Simulation summary

surface reaction SiH3N(CH3)2* → SiH2N(CH3)2* + H* on the silicon-terminated (111) face of C54-phase TiSi2 at an initial C6H6 coverage of 1.7 per nm², periodic surface cell of 1.82 square nanometres by rev-vdW-DF2 (remark: this method missed its lab check on clean surfaces' barriers) => activation energy from the adsorbed reactant 0.04 eV
the reaction Rh(CH2CHCHCH2)(Cp)* + O* → Rh(CH2CHCHCH2)* + cyclo[CH(O)CHCHCHCH]* on Rh(211) by optB88-vdW//rev-vdW-DF2 (remark: this method puts whole depositions too far uphill) => reaction energy E_rxn, non-interacting separate adsorbates -0.31 eV
hydroxylated (0001) surface of hexagonal La2O3 with 10.0 OH groups per nm², C atom (in C2H3O2; bonded to 3 H and C) of the adsorbed product of the step OH* + AcOH → OAc* + H2O, θ = 0.83 nm⁻² by r2SCAN ΔSCF on r2SCAN+rVV10 geometries (remark: not checked against measurements; one of several forms of this termination; the surface is metastable, as it has a lower form; the product may have lower forms) => C 1s chemical shift in the initial-state approximation, referenced to carbon bonded to 3 H and one C in the free AcOH molecule -0.60 eV
a-In-Ga-O (cation ratio In:Ga = 1:1), O atom (neighbours Ga at 1.92 Å (which has 5 O), In at 2.08 Å (5 O), In at 2.10 Å (5 O)), sample 6, generated by quenching, no defect introduced, smeared by 1 eV, energy axis anchored to the peak position measured for ZnO by LAK with a full core hole on r2SCAN geometries (remark: not checked against measurements; a learned potential made the glass) => O K-edge XANES peak height (absolute cross section, peak 1 of 3) 0.85 Mb, absolute height of the 2nd of 3 peaks in the oxygen K-edge absorption spectrum 0.94 Mb, σ_peak (O K-edge XAS, peak 3 of 3) 0.46 Mb
a-In-Ga-O (cation ratio In:Ga = 1:2), O atom (bonded to 1 In and 2 Ga at 1.84 to 2.13 Å), quenched sample no. 5, free of defects by LAK on r2SCAN geometries (remark: such values missed their lab check; a learned potential made the glass) => ¹⁷O C_Q 5.01 MHz
Ni occupying an Al site at the coincidence-site-lattice Σ5 (310)[001] symmetric tilt boundary in θ-CuAl2, Al substitutional site, 2.3 Å off the boundary plane, 1 solute/0.91 nm² by DFT-r2SCAN (remark: not checked against measurements) => E_seg vs. substitutional solute in bulk CuAl2 (E_seg < 0: segregation favored) -0.30 eV
Ir substituting for one Si atom at a depth of 2.7 Å in Si-terminated IrSi(011), indices refer to a cell with b < a < c by rev-vdW-DF2 (remark: this method missed its lab check on pure metals; a whole plane shifted sideways, so it may depend on the slab's size) => E_sub (Ir replacing Si, solid Ir and Si as references) 3.53 eV
silicon-rich amorphous SiN:H network in which H makes up 13% of the atoms (Si52N56H16 cell), reaction Si-Si + HCl → Si-Cl + H-Si of one molecule with one Si-Si bond, one 2.6-Å bond chosen because its product lies low, the Si under attack bonded to 2 N and 2 Si, the departing Si to 1 N and 3 Si at 109°, 112° and 126° to that bond by PBE0-D3(BJ) on r2SCAN+rVV10 geometries (remark: the glass is a bond-switching model; the molecule splits at another bond first) => computed supercell band gap at Γ in the product state 4.17 eV
antipolar o-HfO2 (Pbca) with 6.25% La cation substitution compensated by 1.56% vacancies on the O sublattice, in-plane cell vectors of the polar phase's (001) plane scaled by +3% biaxial strain, own orientation of lowest energy, one special quasi-random Hf30La2O63 cell by DFT-r2SCAN (remark: not checked against measurements) => smallest of the three pseudocubic lattice parameters 4.927 angstrom, pseudocubic lattice parameter b_pc, with a_pc ≤ b_pc ≤ c_pc 5.208 angstrom, maximum pseudocubic lattice parameter 5.439 angstrom
gas-phase reaction MoCp2 + SiH(OSiH3)3 → MoH(Si(OSiH3)3)Cp2, second reactant: a molecular model of a hydride; surface modeled: silica by transition-state theory with Eckart tunneling on ωB97M-V//ωB97X-D3(BJ) (remark: not checked against measurements; spin-contaminated; needs a change of spin, so may be far slower; another path, which needs no crossing of spins, may set the rate) => log10 of the singlet-channel reaction efficiency k/k_coll at 100 °C in the high-pressure limit -8.5, log10 of the singlet-channel reaction efficiency k/k_coll at 200 °C in the high-pressure limit -8.0, log10 of the singlet-channel reaction efficiency k/k_coll at 300 °C in the high-pressure limit -7.6, log10 of the singlet-channel reaction efficiency k/k_coll at 400 °C in the high-pressure limit -7.3
hydroxylated monoclinic HfO2(-111) with terminal and bridging OH densities of 2.3 and 2.3 nm⁻² respectively, gain peak (mostly the O-H stretch of OH bonded to Al and Hf) in the infrared difference spectrum (after less before, reacting groups only, field normal to the surface, 20 cm-1 line width) of the step O-H* + AlMe3 → O-AlMe2* + CH4, slab model with a cell area of 1.3 nm² by r2SCAN+rVV10 (remark: not checked against measurements; the product may have lower forms) => IR intensity gain per cell, expressed as a single line of equal peak height 1.6 km/mol
ZrN (Fm-3m), vanadium impurity atoms dissolved, chemical potentials bounded by the elemental phases or spontaneous vacancy formation, competing compounds not considered by RPBE on r2SCAN geometries (remark: not checked against measurements) => Q_int (equilibrium, Zr-rich, from the most stable site) 6.75 eV, Q_int (equilibrium, N-rich, from the most stable site) 8.72 eV
clean β-Si3N4(0001) surface, C atom (bonded to O and W, and to N of the surface; one of 3 alike) of intact adsorbed W(CO)6, θ = 0.67 nm⁻² by PBEsol ΔSCF on r2SCAN+rVV10 geometries (remark: its lab check passed, but had no case like this; the surface is metastable, as it has a lower form; less sure, as electrons probably drifted into a level that the hole pulls down) => C 1s core ionization energy (relative to the vacuum level of the surface with no adsorbate, calibrated using one experimental peak) 290.99 eV
a-In-Zn-O (cation ratio In:Zn = 1:5), O atom (bonded to 4 Zn; 3.10 Å from the defect) at interstitial H (charge +1; as a hydroxyl; nearest metals Zn at 2.3 Å, Zn at 2.4 Å, Zn at 2.5 Å, Zn at 2.5 Å and Zn at 2.8 Å) by DFT-r2SCAN (remark: such values missed their lab check; a learned potential made the glass; the sign means little, as η is near 1) => ¹⁷O C_Q -1.88 MHz, asymmetry η_Q of the quadrupole coupling tensor 0.95
Ge(111), with one H on each top Ge atom, etch step (*Ge)GeH2Cl → *GeCl + GeH2(g) (GeH2 leaving), 1.25 nm² cell by r2SCAN+rVV10 => ΔZPE of reaction to the separated products -0.14 eV
m-ZrO2, Cl_O center, oxygen site having 3 zirconium neighbours, mean distance 2.09 Å, excess of spin-up over spin-down worth 1 μB at charge +2 and 0 μB at charge +1 by HISS (remark: one charge is never the lowest (negative U)) => ΔQ (+2/+1) 3.31 amu^½ Å, largest single-atom relaxation between charge states +2 and +1 0.33 angstrom
B4 ZnO, C_O center, spin magnetic moments of 2 and 1 μB in charge states 0 and -1, respectively by DFT-HSE06 (remark: such values missed their lab check) => emission linewidth at 0 K for hole capture by the -1 charge state 0.38 eV
amorphous Al2O3 on cubic bixbyite In2O3(001), O atom (bonded to 1 Mg at 2.10 Å and 3 In at 2.10 to 2.23 Å; bonded to the added Mg; 2.4 Å into the bixbyite In2O3 from the interface) at Mg on In's site with added H (charge 0; 3.8 Å into the bixbyite In2O3 from the interface) in a stack by r2SCAN ΔSCF on HSE06 geometries (remark: atoms' shifts narrowly missed their lab check; one small model of the interface) => core-level O 1s binding-energy shift (relative to the mean line inside the bixbyite In2O3 without the defect) -0.25 eV
Si2CN4 (Aea2), S_N center, at the 8b Wyckoff position with 1 C nearest neighbours, average distance 1.21 Å by DFT-HSE06 => nearest-neighbour distance d_NN of S (neighbour: C), charge -2 1.81 angstrom, Δr(S) from the lattice site, q = -2 0.42 angstrom
α-AlF3(11-20) surface, ligand transfer F* + AlCl(CH3)2 → CH3* + AlFCl(CH3), which hands CH3 to a top Al atom (originally bonded to 5 F), in-plane supercell area: 1.39 nm2 by r2SCAN+rVV10 => Bader charge on the reacting F atom in the transition state -0.92 e, Bader charge on the reacting C atom in the transition state -0.83 e
amorphous SiO2 with 4.1 OH per nm², band of the N-C stretch of CH3 bonded to N (mixed with the C-C stretch of CH3 bonded to C; the lower in wavenumber of 2 such; one mode per cell) at the reacting site before the step (O)2Hf(NEtMe)2* + H2O → (O)2Hf(NEtMe)(OH)* + HNEtMe (earlier: Hf(NEtMe)4 binds at O-H and loses NEtMe as HNEtMe, then the grafted group loses NEtMe as HNEtMe to another O-H), 1.5 nm² cell by r2SCAN+rVV10 (remark: not checked against measurements; one small patch, and a learned potential made the glass) => surface-normal component of the infrared intensity per cell 2.7 km/mol
amorphous Si2N2O surface with 1.7 NH2/nm², 3.4 OH/nm² and 3.4 NH/nm², etch step (*N)(*O)2Si(OH) + H2O(g) → (*N)(*O)Si(OH)2 + *OH (H2O breaking the Si-O back bond), Si center with bond distances of 1.62, 1.63 and 1.63 Å to O and 1.71 Å to N before reaction, 1.63 Å bond cleaved, 1.18 nm² simulation cell by HSE06-D3(BJ)//r2SCAN+rVV10 (remark: its edge-sharing tetrahedra may be unusually reactive; one patch of a glass that a learned potential made; one site of one small amorphous model; the surface is metastable, as it has a lower form) => computed post-reaction thin-slab bandgap (products adsorbed, surface states included) 4.80 eV
WOF4(ads) on Si-terminated t-WSi2(112) (H precoverage = 7.2 nm⁻²), periodic surface cell of 1.24 square nanometres by RPBE//rev-vdW-DF2 (remark: the same calculation in rev-vdW-DF2 missed its lab check on clean surfaces) => adsorption energy (negative values indicate binding) 0.06 eV
pristine RuAl(110), ordered monolayer of the phosphonic acid C11H25O3P (R-PO(OH)2 → RPO3H* + ½ H2, R = undecyl), molecules packed at 3.19 per nm², 2 to a cell by optB88-vdW on rev-vdW-DF2 geometries (remark: not checked against measurements; r2SCAN+rVV10's magnetism here may be an artefact) => SAM formation energy per molecule vs the unfunctionalized surface and gas-phase precursor (negative if exothermic) -3.27 eV
wurtzite GaN, Li_Ga–As_N pair, global-minimum configuration found for each charge state by DFT-HSE06 (remark: not checked against measurements) => defect relaxation volume in charge state -1 at E_F = E_VBM 13.8 Å^3, relaxation volume in charge state -1 with the Fermi level at the conduction band minimum 7.7 Å^3, slope of defect formation energy vs. (001) biaxial tensile strain, charge state -1, Fermi level at VBM -345 meV/%, strain coefficient of the formation energy for uniaxial stress along [100], tension positive, charge state q = -1, E_F = VBM -117 meV/%
Ga vacancy near the HfO2/GaAs(110) interface, depth 7.1 Å in GaAs from interface 2, the lower (110) GaAs face in contact with HfO2, bonded to 4 As by DFT-HSE06 (remark: one site in one model; the defect moves or rebonds away from this site; this method missed its lab check; includes rebonding) => ΔQ (+1/-2) 21.0 amu^½ Å
(2×1) oxygen-covered W(110) surface at half-monolayer coverage in threefold sites, reaction N2H4 → NHNH2* + H* (dissociative adsorption), 1.13 nm² simulation cell by transition-state theory on r2SCAN+rVV10 (remark: this method missed its lab check on barriers) => log10(k/s⁻¹) from the adsorbed state at 100 °C 6.0, log10(k/s⁻¹) from the adsorbed state at 200 °C 7.5, log10(k/s⁻¹) from the adsorbed state at 300 °C 8.5, log10(k/s⁻¹) from the adsorbed state at 400 °C 9.1
layered hexagonal (held flat) AlN with Mg on 25% of the cation sites and Zr on 25% of the cation sites, with the dopants filling whole columns along c, relaxed lattice, Al24Mg12Zr12N48 simulation cell by r2SCAN+rVV10 (remark: not checked against measurements) => unit-cell parameter a 3.458 angstrom, unit-cell dimension along the c axis 4.440 angstrom
OH-terminated amorphous Al2O3 (7.2 OH nm⁻²), C atom (in a molecule with no bond to the surface; bonded to 3 H and Pt; one of 3 alike) of intact adsorbed Pt(MeCp)Me3, θ = 0.90 nm⁻² by HSE06 ΔSCF on r2SCAN+rVV10 geometries (remark: not checked against measurements; one small patch, and a learned potential made the glass; the surface is metastable, as it has a lower form) => core-level C 1s binding-energy shift (relative to C bonded to 3 H and Pt in gaseous Pt(MeCp)Me3) -0.54 eV
SiCl2F* → SiClF* + Cl* on Co/Si-terminated CoSi2(110) by optB88-vdW//rev-vdW-DF2 (remark: not checked against measurements) => reaction energy E_rxn, non-interacting separate adsorbates 0.06 eV
cleavage of the Ge–O bond by HF in water for the GeH(SiH3)2-OH cluster model of SiGe, explicit solvation by 3 further H2O, 1 mol dm⁻³ etchant, by an associative mechanism by ωB97M-V/SMD//B3LYP-D4 (remark: this method missed its lab check; no saddle was found, so a constrained structure stands in for it) => ΔG‡(TS2) with respect to the separated reactants for Ge–O bond scission at 25 °C 15.2 kJ mol⁻¹
free-standing (100) slab of polar orthorhombic (Pca21) Hf0.5Zr0.5O2 with 6 cation layers, P along c, Hf and Zr in alternate planes, 1×2 periodicity, bare slab, doping 1 Mg_Hf and 1 V_O per 51 Å², dopant sites in the second cation plane from the face with the lower vacuum level before doping by one-shot HSE06 on r2SCAN+rVV10 orbitals and geometries (remark: not checked against measurements; the k-mesh can miss a band edge) => IE at the face with the higher vacuum level in the undoped film 8.36 eV, ionisation potential at the surface with the lower vacuum level before doping 8.43 eV, E_A at the face with the higher vacuum level prior to doping 2.97 eV, EA, face with the lower undoped vacuum level 3.04 eV, computed bandgap (counting any surface states) 5.39 eV